Computed values

Compound, System, Functional, Remark, ¹⁷O quadrupole coupling C_Q (eQV_zz/h) [MHz]
amorphous In-Ga oxide (In:Ga = 2:1), "O atom (bonded to 2 In and 1 Ga; 2.45 Å from the defect) at interstitial H (charge -1; as H on metal; nearest metals In at 1.9 Å, In at 2.3 Å, Ga at 3.0 Å, Ga at 3.1 Å and In at 3.2 Å)", LAK on r2SCAN geometries, such values missed their lab check; a learned potential made the glass; usually not the lowest form at this charge, 5.30
Ga2O3 (amorphous), "O atom (bonded to 3 Ga at 1.89 to 1.99 Å), defect-free quenched configuration #7", LAK on r2SCAN geometries, such values missed their lab check; a learned potential made the glass, 2.15